Calculated properties

According to r2SCAN, a pair made of an antimony vacancy and silicon replacing antimony in cubic GaSb (charge +2, Cs symmetry, atom: the defect's Si, with 4 Ga as neighbours) has an on-site force constant along the stiffest axis (all other atoms fixed) of 12.2 eV/Å², a second-largest eigenvalue of the single-atom Hessian (all other atoms frozen) of 11.4 eV/Å² and a self-force constant along the softest principal axis with the rest of the lattice frozen of 8.21 eV/Å².
According to RPBE//r2SCAN+rVV10, the reaction CH3Cl(g) → CH3* + Cl* (dissociative adsorption) at two neighbouring atoms of a step's edge (bare C and bare C) on 4H-SiC(0001) with single-bilayer steps and hydrogen passivation everywhere but the reaction site (slab model with a 2.62 nm² lateral cell) (remark: r2SCAN+rVV10 missed its lab check on barriers; a higher saddle may lie on the way; a spin crossing wasn't calculated; its electronic state is in doubt) has a forward reaction barrier from the adsorbed state of 1.44 eV and an overall energy barrier (largest rise from any state to a later one) of 1.59 eV.
At the HSE06 ΔSCF level, a Ga atom (bonded to 3 N at 1.93 Å; 2.0 Å from the defect's centre; 6.2 Å into the GaN from the interface at the Ga face (0001) of GaN) at an N vacancy (charge +1; 6.2 Å into the GaN from the interface at the N face (000-1) of GaN) in a stack of pseudomorphic Al0.25Ga0.75N on GaN(0001) (remark: atoms' shifts narrowly missed their lab check; one small model of the interface; the alloy is an ordered stand-in) shows a Ga 2p CLS vs. the same atom with the defect absent of 0.62 eV.
According to LAK with a full core hole on r2SCAN geometries, a random O atom in amorphous gallium zinc oxide with an atomic Ga:Zn ratio of 5:1 (in the absence of defects) (remark: such values missed their lab check; a learned potential made the glass) has an O K-edge NEXAFS centroid position (528 to 548 eV, broadened by 1 eV, energy axis calibrated on the experimental ZnO peak, mean of the 26 absorbing sites with a first coordination shell of 3 Ga) of 538.88 eV and a mean O K-edge absorption centroid energy of the 6 O atoms bonded to 3 Ga and 1 Zn (window 528–548 eV, broadening 1 eV, energy scale calibrated to the measured peak of ZnO) of 538.98 eV.